First-principles data

r2SCAN ΔSCF on r2SCAN+rVV10 geometries gives a Sb atom (in C2H6NSb; bonded to N, and to O of the surface) of the adsorbed product of the step O-Sb(NMe2)2* + H → O-Sb(NMe2)* + HNMe2 (earlier: Sb(NMe2)3 binds at O-H and loses NMe2 as HNMe2) on (101) face of alpha-cristobalite SiO2 carrying 4.9 hydroxyls per square nanometre as single silanols (θ = 0.61 nm⁻²) (remark: not checked against measurements; the product may have lower forms; less sure, as electrons probably drifted into a level that the hole pulls down; about the mean of a spin-split line) a core-level Sb 3d5/2 binding-energy shift (relative to Sb bonded to 3 N in gaseous Sb(NMe2)3) of 0.37 eV and a final-state (screening) part of the Sb 3d5/2 shift (relative to Sb bonded to 3 N in gaseous Sb(NMe2)3) of -0.46 eV.